crystal; symmetry; system; method; remark; density of electronic states g(E) within roughly 0.2 eV on either side of the Fermi level [states/eV per atom]
Y3CuAl5; P-62m; (10-10) surface, 12.0 Å film; r²SCAN+D3(BJ)-ATM; doubtful; 0.443
BaIrSnGe (100) surface; P4/nmm; 6.3 Å slab; GGA-PBEsol; doubtful; 0.535